We ran PET-OMAD-S (machine-learned potential) on Sc₃Rh₂Pt (P4/mmm) (remark: without LO-TO splitting) and found that its highest zone-center phonon is 287 cm-1. When Sc₄CPb₂ (I4/mmm) is calculated with WC, the formation energy is -0.70 eV/atom. We ran r²SCAN on Pb3CdSe4 (I4/mmm) and found that its calculated band gap is 0.27 eV. We ran GW (G0W0 from HSE06) on NaAlSe₂ (I4̄2d) (constrained to the AgAlSe₂ lattice) and found that its calculated smallest direct gap is 5.226 eV. When LaOs₂Hg₂C (P4/mmm) is calculated with HSE06 (remark: without LO-TO splitting), the highest zone-center phonon is 397 cm-1. We ran LDA on CaSn₂Te₃ (P3̄m1) (ε_biax = -2% in the (0001) plane) and found that its volume is 30.2 Å³/atom. We ran HSE06 on RbBrF₂ (R3̄m) and found that its calculated band gap is 4.46 eV. When Mg₂PbH₆ (P3̄1m) is calculated with r²SCAN, the volume is 12.5 Å³/atom.